crystal & symmetry & theory & result \\
\hline
PdIrZr$_{4}$ & No. 65 & r²SCAN & reflectance (450 nm) 55 %; reflectance (550 nm) 58 %; reflectance (633 nm) 60 %; reflectance (650 nm) 61 % \\
WRh2Pd4 & C2/m & r²SCAN & reflectance (450 nm) 70 %; reflectance (550 nm) 69 %; reflectance (633 nm) 67 %; reflectance (650 nm) 67 % \\
Np$_{2}$CeCs$_{2}$Se$_{6}$ & No. 12 & r2SCAN+rVV10 & magnetic moment 0.7 μB/atom \\
Ba2GaGeP & P21/m & r2SCAN+rVV10 & mean Bader charge (Ba) 1.30 e; mean Bader charge (Ga) 0.07 e; mean Bader charge (Ge) -1.17 e; mean Bader charge (P) -1.51 e \\
La2TaIr4Ge3 & P-4m2 & r²SCAN & volume 19 Å³/atom \\
Cu$_{2}$Pd$_{2}$Ti & No. 12 & r²SCAN & quadrupole coupling size (Pd) 110 MHz; highest NQR line (Pd) 31.9 MHz; field gradient Vzz (Cu) 1.56 ×10²¹ V/m²; field gradient's asymmetry (Cu) 0.75; quadrupole coupling size (Cu) 8.31 MHz; highest NQR line (Cu) 4.53 MHz \\
TiTe (titanium(II) telluride) & No. 194 & r²SCAN & field gradient Vzz (Ti) -1.38 ×10²¹ V/m²; field gradient's asymmetry (Ti) 0.07; quadrupole coupling size (Ti) 8.27 MHz; highest NQR line (Ti) 1.77 MHz; field gradient Vzz (Te) 3.28 ×10²¹ V/m²; field gradient's asymmetry (Te) 0.32 \\
InLaBaSe$_{4}$ & No. 11 & r2SCAN+rVV10 shifted to the HSE06 gap & refractive index at long wavelengths 2.51; electronic permittivity 6.29; refractive index at 589 nm 2.71; birefringence at long wavelengths 0.061; birefringence at 589 nm 0.053; onset of direct absorption at 1 per μm 2.79 eV \\